DFT (PBEsol) gives hexagonal intermetallic La$_2$Pd$_3$Zn$_6$ (P$\bar{6}$2m, #189) (remark: without LO-TO splitting) a highest zone-center phonon frequency of 222 cm-1.

DFT (PBEsol) predicts that Mg3Ag2Ga4Al2 (P-3m1) (remark: without LO-TO splitting) has a highest zone-center phonon frequency of 249 cm-1.

PET-MAD-S 1.6 (machine-learned potential) gives rhombohedral intermetallic V$_4$Mo (R$\bar{3}$m, #166) (remark: without LO-TO splitting) a highest zone-center phonon frequency of 242 cm-1.

DFT (PBEsol) gives tetragonal intermetallic FeRhCu$_2$ (I$\bar{4}$m2, #119) (remark: without LO-TO splitting) a highest zone-center phonon frequency of 254 cm-1.

rVV10 predicts that triclinic H$_3$CdSI$_3$ (P1, #1) (remark: without LO-TO splitting) has a highest zone-center phonon frequency of 2227 cm-1.

DFT (PBEsol) gives tetragonal intermetallic Ru$_4$RhAl$_5$ (P4/m, #83) (remark: without LO-TO splitting) a highest zone-center phonon frequency of 357 cm-1.

MACE-MPA-0 (machine-learned potential) predicts that tetragonal intermetallic ZrNb$_4$Mn$_5$ (P4/mmm, #123) (remark: without LO-TO splitting) has a highest zone-center phonon frequency of 266 cm-1.

DFT (PBEsol) gives tetragonal intermetallic HfTi$_2$Zn$_3$ (P4/mmm, #123) (remark: without LO-TO splitting) a highest zone-center phonon frequency of 247 cm-1.